DFT results

r²SCAN predicts that K3V(O2)4 (I-42m) has a F_vib including zero-point energy at 50 K of 62 meV per atom, a F_vib including zero-point energy at 100 K of 59 meV per atom, a F_vib including zero-point energy at 200 K of 46 meV per atom, a F_vib including zero-point energy at 298 K of 24 meV per atom, a F_vib including zero-point energy at 600 K of -78 meV per atom and a F_vib including zero-point energy at 1000 K of -269 meV per atom.
r²SCAN predicts that MnTiVSe4 (Cm) has a F_vib including zero-point energy at 50 K of 30 meV per atom, a F_vib including zero-point energy at 100 K of 26 meV per atom, a F_vib including zero-point energy at 200 K of 8 meV per atom, a F_vib including zero-point energy at 298 K of -22 meV per atom, a F_vib including zero-point energy at 600 K of -157 meV per atom and a F_vib including zero-point energy at 1000 K of -394 meV per atom.
r²SCAN gives Ag2InGaO4 (P-3m1) a F_vib including zero-point energy at 50 K of 55 meV per atom, a F_vib including zero-point energy at 100 K of 53 meV per atom, a F_vib including zero-point energy at 200 K of 39 meV per atom, a F_vib including zero-point energy at 298 K of 18 meV per atom, a F_vib including zero-point energy at 600 K of -86 meV per atom and a F_vib including zero-point energy at 1000 K of -280 meV per atom.
r²SCAN+U predicts that MgIn2VF6 (Fm-3m) has a F_vib including zero-point energy at 50 K of 38 meV per atom, a F_vib including zero-point energy at 100 K of 33 meV per atom, a F_vib including zero-point energy at 200 K of 14 meV per atom, a F_vib including zero-point energy at 298 K of -15 meV per atom, a F_vib including zero-point energy at 600 K of -145 meV per atom and a F_vib including zero-point energy at 1000 K of -376 meV per atom.
r²SCAN+rVV10 gives Nb3SBr7 (P3m1) a F_vib including zero-point energy at 50 K of 31 meV per atom, a F_vib including zero-point energy at 100 K of 27 meV per atom, a F_vib including zero-point energy at 200 K of 7 meV per atom, a F_vib including zero-point energy at 298 K of -23 meV per atom, a F_vib including zero-point energy at 600 K of -160 meV per atom and a F_vib including zero-point energy at 1000 K of -400 meV per atom.
r²SCAN predicts that VFeSb (F-43m) has a F_vib including zero-point energy at 50 K of 36 meV per atom, a F_vib including zero-point energy at 100 K of 33 meV per atom, a F_vib including zero-point energy at 200 K of 18 meV per atom, a F_vib including zero-point energy at 298 K of -8 meV per atom, a F_vib including zero-point energy at 600 K of -129 meV per atom and a F_vib including zero-point energy at 1000 K of -349 meV per atom.
r²SCAN predicts that L12 PdCu3 (Pm-3m) has a F_vib including zero-point energy at 50 K of 30 meV per atom, a F_vib including zero-point energy at 100 K of 26 meV per atom, a F_vib including zero-point energy at 200 K of 8 meV per atom, a F_vib including zero-point energy at 298 K of -22 meV per atom, a F_vib including zero-point energy at 600 K of -155 meV per atom and a F_vib including zero-point energy at 1000 K of -392 meV per atom.
r²SCAN+rVV10 predicts that AgF2 (Pbcn) has a F_vib including zero-point energy at 50 K of 41 meV per atom, a F_vib including zero-point energy at 100 K of 37 meV per atom, a F_vib including zero-point energy at 200 K of 21 meV per atom, a F_vib including zero-point energy at 298 K of -5 meV per atom, a F_vib including zero-point energy at 600 K of -126 meV per atom and a F_vib including zero-point energy at 1000 K of -344 meV per atom.
r²SCAN gives BaAl4O7 (Pnma) a F_vib including zero-point energy at 50 K of 84 meV per atom, a F_vib including zero-point energy at 100 K of 82 meV per atom, a F_vib including zero-point energy at 200 K of 73 meV per atom, a F_vib including zero-point energy at 298 K of 58 meV per atom, a F_vib including zero-point energy at 600 K of -21 meV per atom and a F_vib including zero-point energy at 1000 K of -178 meV per atom.
r²SCAN+U gives CaFe2Ti2(PO4)6 (R3) a F_vib including zero-point energy at 50 K of 90 meV per atom, a F_vib including zero-point energy at 100 K of 89 meV per atom, a F_vib including zero-point energy at 200 K of 81 meV per atom, a F_vib including zero-point energy at 298 K of 68 meV per atom, a F_vib including zero-point energy at 600 K of -5 meV per atom and a F_vib including zero-point energy at 1000 K of -153 meV per atom.
r²SCAN predicts that Ca2BeGe2O7 (P-421m) has a F_vib including zero-point energy at 50 K of 76 meV per atom, a F_vib including zero-point energy at 100 K of 75 meV per atom, a F_vib including zero-point energy at 200 K of 66 meV per atom, a F_vib including zero-point energy at 298 K of 51 meV per atom, a F_vib including zero-point energy at 600 K of -30 meV per atom and a F_vib including zero-point energy at 1000 K of -192 meV per atom.
r²SCAN+rVV10 predicts that RbGaSbH (P3m1) has a F_vib including zero-point energy at 50 K of 63 meV per atom, a F_vib including zero-point energy at 100 K of 57 meV per atom, a F_vib including zero-point energy at 200 K of 35 meV per atom, a F_vib including zero-point energy at 298 K of 4 meV per atom, a F_vib including zero-point energy at 600 K of -128 meV per atom and a F_vib including zero-point energy at 1000 K of -357 meV per atom.
r²SCAN+rVV10 predicts that MgCd4S5 (I-4) has a F_vib including zero-point energy at 50 K of 34 meV per atom, a F_vib including zero-point energy at 100 K of 30 meV per atom, a F_vib including zero-point energy at 200 K of 9 meV per atom, a F_vib including zero-point energy at 298 K of -21 meV per atom, a F_vib including zero-point energy at 600 K of -156 meV per atom and a F_vib including zero-point energy at 1000 K of -395 meV per atom.
r²SCAN predicts that FeCo6Ga5 (Cmmm) has a F_vib including zero-point energy at 50 K of 37 meV per atom, a F_vib including zero-point energy at 100 K of 35 meV per atom, a F_vib including zero-point energy at 200 K of 21 meV per atom, a F_vib including zero-point energy at 298 K of -3 meV per atom, a F_vib including zero-point energy at 600 K of -120 meV per atom and a F_vib including zero-point energy at 1000 K of -334 meV per atom.
r²SCAN+rVV10 gives Al(OH)2At·2H2O (C2/c) a F_vib including zero-point energy at 50 K of 185 meV per atom, a F_vib including zero-point energy at 100 K of 183 meV per atom, a F_vib including zero-point energy at 200 K of 174 meV per atom, a F_vib including zero-point energy at 298 K of 160 meV per atom, a F_vib including zero-point energy at 600 K of 91 meV per atom and a F_vib including zero-point energy at 1000 K of -43 meV per atom.
r²SCAN+U predicts that LiCaUF8 (I-4) has a F_vib including zero-point energy at 50 K of 50 meV per atom, a F_vib including zero-point energy at 100 K of 47 meV per atom, a F_vib including zero-point energy at 200 K of 35 meV per atom, a F_vib including zero-point energy at 298 K of 13 meV per atom, a F_vib including zero-point energy at 600 K of -91 meV per atom and a F_vib including zero-point energy at 1000 K of -288 meV per atom.